DFT results

SmTcGe in P4/nmm by DFT-r2SCAN -> E_f -0.53 eV per atom
SnBiSb2 in R3m by r2SCAN+rVV10 -> magnetic moment per atom 0.00 Bohr magnetons per atom
ScZr2Ni2 in R-3, (10-11) surface, no spin by DFT-r2SCAN -> workfunction 3.80 eV
PtCu2Zn in P4/mmm by r2SCAN+rVV10 -> E_f -0.33 eV per atom
Cs2Zn5Te6 in P-4m2 by r2SCAN+rVV10 -> E_f -0.65 eV per atom
ordered In0.5Al0.5S in C2/c by r2SCAN+rVV10 -> shear modulus G 9 GPa, E-modulus 24 GPa
KMg16Zn15Te31Br in Cm by HSEsol -> ρ 4.55 g cm⁻³, energy above the convex hull of competing phases 44 meV atom⁻¹
Ca2HgGa in Fm-3m, (331) surface by DFT-r2SCAN (remark: on (331), N next to Ca, H to Ca and Ga) -> activation barrier E_a for dissociative adsorption of NH3(g) calculated with the r2SCAN functional 0.10 eV, r2SCAN E_act for NH3_ads dissociation 0.95 eV, NH3 dissociation TS energy (r2SCAN) 0.1 eV, r2SCAN energy of NH3 fragments coadsorbed on neighboring sites -1.43 eV
Zn3BeS4 in I-42m by r2SCAN+rVV10 -> energy above the convex hull of competing phases 10 meV atom⁻¹
MgSi4C4O in P-3m1 by r2SCAN+rVV10 -> shear modulus G 177 GPa, E-modulus 413 GPa
Sm2Mg2NiCuBi4 in P3m1 by HSE06+D3 (remark: 4f levels left out) -> calculated minimum direct band gap 0.23 eV
MgB2C2 in Pnnm by DFT-r2SCAN -> ρ 2.54 g cm⁻³, energy above the convex hull of competing phases -108 meV atom⁻¹, cohesive energy 6.08 eV per atom
ScMgHfGaB5 in P-3m1 by DFT-r2SCAN -> cell volume per atom 11.3 Å^3/atom
Ca3Lu3Ir3PtGe2Si4 in Cm by DFT-r2SCAN -> E_f -0.98 eV per atom
InVF3 in Pm-3m by r2SCAN+rVV10, without spin-orbit coupling, averaged at 300 K, over all directions -> avg. m_h* 31.68 m₀
La3PTe2 in Immm by DFT-r2SCAN -> shear modulus G 33 GPa, E-modulus 84 GPa
Zr9Sn2C6Sb2 in P2/m by DFT-r2SCAN -> ρ 7.11 g cm⁻³, energy above the convex hull of competing phases 40 meV atom⁻¹, cohesive energy 6.58 eV per atom, total density of states (TDOS) at E_F 0.31 per eV per atom
Mg2InTaO6 in R3 by DFT-PBEsol -> ρ 6.52 g cm⁻³, energy above the convex hull of competing phases 24 meV atom⁻¹
Hg10TiGe4Te20 in I-4 by r2SCAN+rVV10 -> ρ 7.10 g cm⁻³, energy above the convex hull of competing phases 28 meV atom⁻¹, cohesive energy 2.41 eV per atom
ordered AlSb0.5As0.5 in Pmc21 by r2SCAN+rVV10 -> ρ 4.03 g cm⁻³, energy above the convex hull of competing phases 32 meV atom⁻¹, cohesive energy 3.73 eV per atom
Fe2MnGa in P4/mmm by DFT-r2SCAN -> magnetic moment per atom 2.04 Bohr magnetons per atom
Ru5Al7Si in I4mm by DFT-r2SCAN -> magnetic moment per atom 0.00 Bohr magnetons per atom
cadmium metasilicate (CdSiO3) in P-1 by DFT-r2SCAN -> magnetic moment per atom 0.00 Bohr magnetons per atom
Ac2PtSn6 in Cmmm by DFT-r2SCAN -> magnetic moment per atom 0.00 Bohr magnetons per atom